| crystal | symmetry | theory | MLIP-predicted bulk modulus (Reuss average) at 300 K [GPa] |
|---|---|---|---|
| LuMn2B6 | Immm | a learned potential, Reuss's bound at 300 K, on a structure that the potential relaxed and DFT didn't | 211.6 |
| Ni3MnO4 | Cmmm | a learned potential, Reuss's bound at 300 K, on a structure that the potential relaxed and DFT didn't | 191.7 |
| W5GaSi2 | I4/mcm | a learned potential, Reuss's bound at 300 K, on a structure that the potential relaxed and DFT didn't | 252.3 |
| Ca2LaAlO5 | P4mm | PET-OMat, Reuss's bound at 300 K (on a structure that the potential relaxed and DFT didn't) | 127 |
| cubic Laves phase LuCo2 | Fd-3m | a learned potential, Reuss's bound at 300 K, on a structure that the potential relaxed and DFT didn't | 115.5 |
| Y2RuAl | Fm-3m | a learned potential, Reuss's bound at 300 K, on a structure that the potential relaxed and DFT didn't | 89 |
| BaRh4Bi12 | Im-3 | a learned potential, Reuss's bound at 300 K, on a structure that the potential relaxed and DFT didn't | 73.6 |
| LaTeBr | Pnma | a learned potential, Reuss's bound at 300 K, on a structure that the potential relaxed and DFT didn't | 58.7 |
| Yb2Pb | P63/mmc | a learned potential, Reuss's bound at 300 K, on a structure that the potential relaxed and DFT didn't | 35.2 |
| Hf2Os3Al9 | Cmcm | a learned potential, Reuss's bound at 300 K, on a structure that the potential relaxed and DFT didn't | 150 |
| MgZnMo3N5 | P3m1 | a learned potential, Reuss's bound at 300 K, on a structure that the potential relaxed and DFT didn't | 275 |
| Zr3Ti2Ir3H | P63/mcm | a learned potential, Reuss's bound at 300 K, on a structure that the potential relaxed and DFT didn't | 178.1 |
| KLaS2 | Fd-3m | a learned potential, Reuss's bound at 300 K, on a structure that the potential relaxed and DFT didn't | 44.9 |
| Ca3Zn6Ga5 | Immm | a learned potential, Reuss's bound at 300 K, on a structure that the potential relaxed and DFT didn't | 53.4 |
| Fe3Ni2B4 | Immm | a learned potential, Reuss's bound at 300 K, on a structure that the potential relaxed and DFT didn't | 194.2 |
| Hf3Zr3IrAl2 | P-62m | PET-MAD, Reuss's bound at 300 K, on a structure that the potential relaxed and DFT didn't | 103.4 |